DFT results

compound & symmetry & case & functional & remark & result \\
\hline
Mg3CdSSeTe2 & Cm & - & DFT (PBEsol) & - & lowest q = 0 optical phonon frequency ν_opt (minus sign if imaginary) 52.30 1/cm; mean electronic dielectric constant ε∞ 5.724; static refractive index n(0) averaged over directions 2.393 \\
FeNi5 & Cmmm, No. 65 & using the PdNi5 cell parameters & DFT (PBEsol) & - & magnetic moment per atom 1.00 μB per atom \\
ZrSn2S4Se2 & Cm & - & r²SCAN50 & - & calculated smallest direct gap 4.070 eV \\
Ag2HgGeTe4 & I-4, No. 82 & (001) biaxial strain, ε = -1.5% & MACE-MPA-0 (machine-learned potential) & - & lowest q = 0 optical phonon frequency ν_opt (minus sign if imaginary) 26.97 1/cm \\
InPO4 & Cmmm, No. 65 & - & DFT (PBEsol) & without LO-TO splitting & highest Γ-point phonon frequency 849 1/cm \\
PtCuAl2 & P-6m2, No. 187 & - & vdW-DF2 & doubtful & average vF 7.034 10⁵ m/s \\
PtSb2 & Fm-3m & - & r2SCAN meta-GGA & - & mean density of states in a window of roughly ±0.2 eV centred on EF 0.316 states/eV per atom; average vF 7.350 10⁵ m/s \\
ordered Cd0.6Hg0.4S & R3m, No. 160 & - & DFT-LDA & doubtful: it includes the strain energy of another functional's geometry & heat of formation -0.49 eV per atom \\
Ag2CdI4 & I-42m & -2.4% biaxial strain in the (100) plane & DFT (PBEsol) & - & lowest q = 0 optical phonon frequency ν_opt (minus sign if imaginary) 30.92 1/cm; mean electronic dielectric constant ε∞ 5.164; static refractive index n(0) averaged over directions 2.272 \\
PtAg8 & I4/mmm, No. 139 & - & WC & - & mean density of states in a window of roughly ±0.2 eV centred on EF 0.258 states/eV per atom \\
Pt7Al & Fm-3m, No. 225 & - & DFT (PBEsol) & - & vL (polycrystal) 4.382 km s⁻¹; S-wave velocity of the polycrystalline material 1.996 km s⁻¹; θD from elastic constants 272.7 K \\
ordered Ga0.5Al0.5As0.5P0.25Sb0.25 & P2, No. 3 & - & HSE06 hybrid DFT & - & mean interatomic distance between arsenic and its 4 nearest neighbouring atoms 2.479 angstrom; mean interatomic distance between phosphorus and its 4 nearest neighbouring atoms 2.417 angstrom \\
ordered In0.2Ga0.8N & R3m, No. 160 & - & PET-MAD-S 1.6+D3(BJ) (machine-learned potential) & - & average volume per atom 12.1 Å³/atom \\
PdIn2 & I4/mcm, No. 140 & - & PET-OMat-S (machine-learned potential) & - & heat of formation -0.37 eV per atom \\
CsClF & I4/mmm & - & DFT (PBEsol) & - & c33 52.32 GPa; c44 5.27 GPa; VRH Poisson's ratio 0.319; vL (polycrystal) 2.910 km s⁻¹; S-wave velocity of the polycrystalline material 1.500 km s⁻¹; θD from elastic constants 165.0 K \\
SrMg2H6 & P4/mmm, No. 123 & - & HSE06 hybrid DFT & - & θD from elastic constants 498.3 K \\